Simulation summary

TASK on r²SCAN geometries predicts that the 4H polytype of SiC (P6₃mc) with phosphorus substituted for 6.25% of its silicon atoms (3.0×10²¹ dopants per cm³) (periodic array of neutral dopants, site beside 4 C (quasi-cubic), at the undoped r2SCAN lattice, site symmetry 3m, no spin-orbit coupling) (remark: not checked against measurements; another form is close in energy, and other methods may prefer it) has a Fermi level relative to the conduction band minimum of the undoped host at the same electron concentration with a jellium background of 0.613 eV. r²SCAN+rVV10 predicts that the reaction O-Hf(NEtMe)3* + OH → O-Hf(NEtMe)2(OH)* + NEtMe (ligand's substitution by a radical; following O-H* + Hf(NEtMe)4 → O-Hf(NEtMe)3* + HNEtMe; the grafted Hf is bonded to two O of the surface) on hydroxylated m-HfO2(-111) (2.3 terminal OH nm⁻², 2.3 bridging OH nm⁻²) (1.31 nm² cell) (remark: not checked against measurements) has an energy of the separated products relative to the separated reactants of -1.96 eV and a reaction energy ΔE, separated reactants → separated products, at the most favorable site found of -2.06 eV. rev-vdW-DF2//r²SCAN+rVV10 predicts that AlMeCl2 adsorbed on bare α-Al2O3(0001) (coverage 0.73 per nm², intact) (remark: not checked against measurements; counts from the monomer, though the vapour can be largely dimers) has an energy of adsorption, negative when adsorption is favorable of -4.60 eV. HSE06 on r²SCAN geometries gives a Zn atom (bonded to 4 O; 3.73 Å from the defect) at interstitial H (charge -1; as a hydroxyl; nearest metals Zn at 2.2 Å, Zn at 2.3 Å, In at 2.5 Å, In at 2.6 Å and In at 2.6 Å) in amorphous In-Zn oxide (In:Zn = 1:3) (remark: such values missed their lab check; a learned potential made the glass; it may ionize in a larger cell; metals trap two of the electrons, and in HSE06 such forms are almost never as stable as charge +1; includes a lasting rearrangement of the glass) a C_Q(⁶⁷Zn) of 20.7 MHz. B3LYP-D4/C-PCM predicts that the second intermediate in the aqueous cleavage of the Si-N bond of Si(NH2)3-NH2 (a cluster model of silicon nitride) by acid hydrolysis with H3O⁺ (3 further explicit waters, etchant at 1 mol/L, associative path; at this point: adduct) has a d(Si–N) for the bond to the leaving group of 1.975 Å, a length of the new Si-O bond of 1.662 Å and an angle subtended at the central atom by the added group and the leaving group of 87 degrees. DD-r²SCAN gives a hydrogen interstitial defect paired with a substitutional carbon atom in silicon-I (in its lowest form at each charge) a relaxation volume ΔV_rel of the -1 charge state, Fermi energy at the valence band edge of -12.2 Å3, a ΔV_rel (q = -1, EF = EC) of -9.5 Å3, a gradient of formation energy against tensile biaxial strain, (001) plane, charge -1, p-type limit (EF at VBM) of 95 meV/%, a strain sensitivity of the defect formation energy under [110] uniaxial tensile stress, signed minimum over orientations (q = -1, Fermi level at VBM) of -29 meV/% and a formation energy change per unit tensile strain under [110] uniaxial stress, highest value over orientations, q = -1, EF at the valence band maximum of 118 meV/%. B2GP-PLYP-D3(BJ)//ωB97X-D3(BJ) predicts that the reaction MgBr(OH)(g) + e⁻ → Mg(OH)⁺(g) + Br⁻(g) + e⁻ (remark: not checked against measurements) has an Eth (thermochemical, 0 K) of 8.36 eV. PBE0-D3(BJ)//ωB97X-D3(BJ) gives the gas-phase dissociative electron attachment e⁻ + SiH2(OiPr) → SiH2 + OiPr⁻ (remark: not checked against measurements) an Eth (thermochemical, 0 K) of 2.18 eV. HSE gives normal O site near the interface of an amorphous Al2O3 film on amorphous InGaZnO4 (1.6 Å into the amorphous InGaZnO4 from interface 2, total charge +1, reaction: O-H → H on another O, sought towards the channel's middle) (remark: one path at one site in one model; an end point may not be fully relaxed; may include a change elsewhere in the stack; the reactants have a lower arrangement; the products have a lower arrangement; not checked against measurements) a reaction energy, ΔE of -0.43 eV. ωB97M-V/SMD//B3LYP-D4 with no outer waters predicts that the aqueous [Ni(C2H8N2)2(H2O)2]²⁺ ion (octahedral, triplet, ligand bound by 4 amine N; ligand, in any protonation state: ethylenediamine) has an intrinsic atomic orbital partial charge on nickel of 1.31 e, a mean intrinsic atomic orbital charge per ethylenediamine ligand of 0.27 e, an average intrinsic atomic orbital (IAO) charge per coordinated water molecule of 0.08 e, a max q_IAO(H) of 0.429 e and a spin population ρs(Ni) of 1.71. HSE predicts that an oxygen dopant on a phosphorus site in zinc-blende gallium(III) phosphide (charge 0, spin 1/2, about C3v symmetry, nucleus: P with 4 Ga at 2.35 to 2.39 Å, 4.42 Å from the atom with the most spin, mean of 6 alike) (remark: the isotropic part lacks core polarization) has an A_iso(³¹P) of 4.17 MHz and a b(³¹P) (A∥ = a + 2b) of 2.13 MHz. r²SCAN+rVV10 gives Hf adatom on a free-standing 1T-PtS2 monolayer containing a single top-layer S vacancy (at its deepest site) (remark: a lower state that displaces an atom of the sheet isn't counted; a site away from the opening is lower) a z − z_mid, with z_mid the mid-plane of the sheet of 0.26 Å, an atoms-in-molecules (AIM) charge on Hf of 2.09 e, a Hirshfeld-partitioned spin magnetization on Hf of 0.00 Bohr magnetons, a total spin magnetic moment of 0 Bohr magnetons, a shortest hafnium–platinum distance of 2.43 Å and a shortest hafnium–sulfur distance of 2.52 Å. r²SCAN with HSE06 band edges predicts that Ag on Ti's site in anatase TiO2 (I41/amd) (remark: such peaks were too low in GaN) has an emission peak energy for radiative hole capture in charge state -2 of 1.19 eV. r²SCAN on HSE06 geometries predicts that a lanthanum dopant on a hafnium site in HfZrO4 (HZO) (Pc, monoclinic) (polar orthorhombic phase, Hf and Zr in alternate (001) planes, charge +2, spin 3/2, about C1 symmetry, nucleus: Hf with 7 O at 2.01 to 2.20 Å, 2.19 Å from the atom with the most spin) (remark: a lower, rearranged state exists; the defect's images may have set the spin's place; the isotropic part lacks core polarization) has a ¹⁷⁷Hf isotropic hyperfine parameter a_iso of -10.1 MHz and a ¹⁷⁷Hf anisotropic hyperfine parameter b (A∥ = a + 2b) of -0.23 MHz. r²SCAN+rVV10 predicts that an isolated O2 molecule on a freestanding monolayer of hexagonal BN with a four-atom nanopore (one nitrogen atom and its three neighbors missing) whose 6 rim atoms are replaced by oxygen has a ZPE correction to the energy of the transition state for passing through, relative to the free gas of 0.056 eV. a collision-limit estimate on PBE0-D3(BJ) predicts that the gas-phase reaction SnCl4(NH2Me) → SnCl4 + MeNH2 (remark: not checked against measurements) has an upper bound on log10(k∞/s⁻¹) at 200 °C of 9.2, an upper bound on log10(k∞/s⁻¹) at 300 °C of 10.7 and an upper bound on log10(k∞/s⁻¹) at 400 °C of 11.7. RPBE-D3//r²SCAN+rVV10 gives HI on 2×1-reconstructed Si0.5Ge0.5(100) with both atoms of each dimer capped by one H (coverage 0.82 per nm², intact) (remark: not checked against measurements; one random arrangement of the alloy) an energy of adsorption, negative when adsorption is favorable of -0.22 eV. harmonic transition-state theory on rev-vdW-DF2 gives the bond-scission step CH3C(O)2CHC(CH3)O(a) → acac(a) + O(a) on the Rh(211) slab (acac: acetylacetonate) (remark: this method missed its lab check on barriers) a log10(kf/s⁻¹) at 200 °C of 9.3, a log10(kf/s⁻¹) at 300 °C of 10.0, a log10(kf/s⁻¹) at 400 °C of 10.4 and a log10 of the site-normalized backward rate constant in s⁻¹ at unit coverages, 300 °C of 0.8. LAK + Boltzmann transport predicts that fcc Al(111) with one surface Al vacancy per cell (111 Å² surface cell) (remark: the same calculation in r2SCAN missed its lab check) has a diffusivity of surface scattering, 1 - p (0 if perfectly specular) of 0.640, a Δρ·d per surface, thick-film limit of 6.19 μΩ cm nm, a diffuse scattering cross section per defect of 18.0 Å² and a rise in ρd above the clean-surface value, normalised to one defect per nm² of 1.74 μΩ cm nm. harmonic transition-state theory on optB88-vdW//rev-vdW-DF2 predicts that the reaction Ru(Me-amd)2* + O* → Ru(CH3NC(CH3)NCH2)(Me-amd)* + OH* on Ru(0001) (Me-amd: N,N'-dimethylacetamidinate) (remark: the same calculation in rev-vdW-DF2 missed its lab check on barriers) has a log10(kf/s⁻¹) at 200 °C, per site at unit coverages of -2.3, a log10(kf/s⁻¹) at 300 °C, per site at unit coverages of 0.4, a log10(kf/s⁻¹) at 400 °C, per site at unit coverages of 2.2 and a log10 of the site-normalized backward rate constant in s⁻¹ at unit coverages, 300 °C of 2.8. r²SCAN+rVV10 gives the reaction O-H* + SiMe3Cl → O-SiMe3* + HCl (first ligand exchange) on α-cristobalite SiO2(101) surface with a single-silanol density of 4.9 nm⁻² (1.63 nm² cell) a TS distance between the H and Cl atoms that become bonded of 2.04 Å, a TS distance between the Si and O atoms that become bonded of 2.15 Å, a transition-state interatomic distance of the O–H bond broken in the reaction of 0.98 Å, a transition-state interatomic distance of the Si–Cl bond broken in the reaction of 2.54 Å and a lower limit of the transition-state imaginary frequency of 147 cm⁻¹. rev-vdW-DF2 gives the reaction Mo(N(CH3)2)* + H* → Mo* + HN(CH3)2* on Mo(111) (remark: this method missed its lab check; a lower minimum lies just before the saddle) an activation barrier with respect to the separately adsorbed reactants of 1.61 eV. r²SCAN gives a near-interface H_i at the GaN(0001)/pseudomorphic Al0.25Ga0.75N interface (0.1 Å into the Al0.25Ga0.75N from interface 2, the N face, (000-1), of GaN against Al0.25Ga0.75N, bonded to 1 Ga + 1 N at charge +1, bonded to 1 Al + 2 Ga at charge -1) (remark: one site in one model; the same calculation in HSE06 missed its lab check) a +1/-1 CTL relative to the GaN VBM of 2.17 eV. HSE06 + Boltzmann transport with a constant mean free path gives L12 Pt3Ag (r2SCAN structure) (remark: the same calculation in r2SCAN missed its lab check) an effective carrier density derived from the magnitude of the averaged Hall coefficient at 295 K of 5.54 ×10²² cm⁻³ and a μH(295 K) per nm of mean free path of 1.55 cm²/(V s).